Calculated properties

Calculations on Ba4AsBr2Cl3 in Imm2, No. 44 with optB86b-vdW (remark: doubtful: it includes the strain energy of another functional's geometry) yield an energy of mixing from Ba4AsBr5 and Ba4AsCl5 in the Immm structure of 8.632 meV/atom.